Task: estimate the r2SCAN+rVV10 result for Hf3SSe2Te3 in P3m1 (+1.6% (0001) biaxial strain).
Answer: strain perpendicular to the (0001) plane -0.906 %

Q: What does HSEsol give for carbon ditelluride in Pbcn?
A: The calculated energy gap is 1.53 eV.